DFT results

formula, space group, theory, result
Pt₃ZnO₆, "Cmmm, #65", r2SCAN, mass per unit volume 11.06 g/cm³; decomposition energy (negative if stable) -33 meV per atom; energy of cohesion 4.41 eV/atom
Ag₂MgCa, "P4/mmm, #123", r2SCAN, mass per unit volume 5.40 g/cm³; energy of cohesion 2.61 eV/atom; DOS at the Fermi level 0.404 per eV per atom
Nb₂CaO₄, "Pbcm, #57", r2SCAN, mass per unit volume 5.48 g/cm³; decomposition energy (negative if stable) -81 meV per atom; energy of cohesion 6.69 eV/atom
ScBiO₃, "R3c, #161", r2SCAN, mass per unit volume 7.27 g/cm³; decomposition energy (negative if stable) 27 meV per atom; energy of cohesion 5.51 eV/atom